Simulation summary

amorphous InGaZnO4 with 6.9 OH per nm², O atom (bonded to H and C; donating an H bond to O) of intact adsorbed hexafluoroacetylacetone (enol), coverage 0.86 per nm² by PBEsol ΔSCF on r2SCAN+rVV10 geometries (remark: not checked against measurements; one small patch, and a learned potential made the glass; the surface is metastable, as it has a lower form; at best metastable, as a reacted form is lower; a bond of the surface opens) -> core-level O 1s binding-energy shift (relative to O bonded to H and C in gaseous Hhfac) -2.61 eV